CHGNet 0.3.0 (machine-learned potential) gives orthorhombic Nb3Zr2W3 [No. 71] a volume per atom of 18.5 Å^3/atom.
PBEsol predicts that tetragonal WCo3Si5 [No. 119] (biaxially strained by +0.8% in the (001) plane) has a volume per atom of 13.2 Å^3/atom.
rVV10 predicts that triclinic C3H3N7S3 [No. 2] (at 4.5 GPa) has a volume per atom of 11.3 Å^3/atom.
PBEsol predicts that hexagonal BaAu2Ge [No. 194] has a volume per atom of 25.1 Å^3/atom.
PBEsol predicts that Co2Ru4Ni6Cu3 [C2/m] (-2.25% uniaxial strain along [010]) has a volume per atom of 11.3 Å^3/atom.
HSE06+D3 predicts that monoclinic C3HBrTe3 [No. 14] (at 4 GPa) has a volume per atom of 19.8 Å^3/atom.
PBEsol predicts that rhombohedral Ti3WC2N2 [No. 166] has a volume per atom of 9.7 Å^3/atom.
PET-OMat-S (machine-learned potential) predicts that V2Co3Ni [C2] has a volume per atom of 11.4 Å^3/atom.
TPSS predicts that cubic BaCaSnBiO6 [No. 216] (at 12 GPa) has a volume per atom of 14.1 Å^3/atom.
CHGNet 0.3.0 (machine-learned potential) gives SiSn [P-3m1] (+1% uniaxial strain along [11-20]) a volume per atom of 27.7 Å^3/atom.
PET-MAD-S 1.6 (machine-learned potential) predicts that monoclinic NiPd7B4 [No. 8] (-0.8% [001] uniaxial strain) has a volume per atom of 12.3 Å^3/atom.
HSEsol gives trigonal MoCr3Al2C2 [No. 156] a volume per atom of 11.1 Å^3/atom.
r2SCAN predicts that triclinic La4Pd3Rh [No. 2] (biaxially strained by -1% in the (001) plane) has a volume per atom of 25.0 Å^3/atom.
PET-OMat-S+D3(BJ) (machine-learned potential) predicts that orthorhombic Ca2CdPSb [No. 36] has a volume per atom of 25.9 Å^3/atom.
PET-MAD-S 1.6 (machine-learned potential) predicts that monoclinic TiPd2Ag4 [No. 12] has a volume per atom of 16.4 Å^3/atom.
r2SCAN predicts that MnNbO3 [R-3c] (no spin) has a volume per atom of 11.3 Å^3/atom.